Simulation summary

SnCl4 + SiH(CH3)3 → SnHCl3 + SiCl(CH3)3 (gas-phase ligand exchange) was studied in transition-state theory with Eckart tunneling on PBE0-D3(BJ)//ωB97X-D3(BJ) (remark: not checked against measurements), where its log₁₀ of the rate coefficient in cm³ molecule⁻¹ s⁻¹ at 100 °C in the high-pressure limit equals -28.5, its log₁₀ of the rate coefficient in cm³ molecule⁻¹ s⁻¹ at 200 °C in the high-pressure limit equals -25.5, its log₁₀ of the rate coefficient in cm³ molecule⁻¹ s⁻¹ at 300 °C in the high-pressure limit equals -23.6 and its log₁₀ of the rate coefficient in cm³ molecule⁻¹ s⁻¹ at 400 °C in the high-pressure limit equals -22.2.
Within transition-state theory with Eckart tunneling on CCSD(T)//ωB97X-D3(BJ), the formation of Rh(CO)2 and GeH3Cl from RhCl(CO)2 and GeH3 via gas-phase abstraction (remark: not checked against measurements; in ωB97M-V at 300 °C it's limited by collisions, so only an upper bound; overstated, as the saddle lies below the reactants; its basis overbinds saddles with such heavy atoms, so the barrier is probably too low) is found to have a log₁₀ of the rate coefficient in cm³ molecule⁻¹ s⁻¹ at 100 °C in the high-pressure limit of -9.5, a log₁₀ of the rate coefficient in cm³ molecule⁻¹ s⁻¹ at 200 °C in the high-pressure limit of -9.5, a log₁₀ of the rate coefficient in cm³ molecule⁻¹ s⁻¹ at 300 °C in the high-pressure limit of -9.4 and a log₁₀ of the rate coefficient in cm³ molecule⁻¹ s⁻¹ at 400 °C in the high-pressure limit of -9.4.